When Pd on Hf's site in monoclinic HfO2 (space group P21/c) (charge -1, spin 1/2, about C1 symmetry, nucleus: Hf with 7 O at 1.99 to 2.30 Å, 3.92 Å from the atom with the most spin) is calculated with HSE (remark: hardly checked against measurements for such a metal; the isotropic part lacks core polarization), the principal component of A(¹⁷⁷Hf) with the smallest absolute value is 7.56 MHz, the intermediate-magnitude principal value of the ¹⁷⁷Hf hyperfine tensor is 8.04 MHz and the ¹⁷⁷Hf HFC principal value Aii (greatest in magnitude) is 11.2 MHz.